Simulation summary

According to HSE06, the Sr-Ti pair (Sr_Hf–Ti_Hf) in hafnium(IV) oxide [No. 29] (remark: the host may rearrange around Sr_Hf–Ti_Hf(+2); shallow levels aren't counted) has an upper limit of the stable charge-state range of 2 e.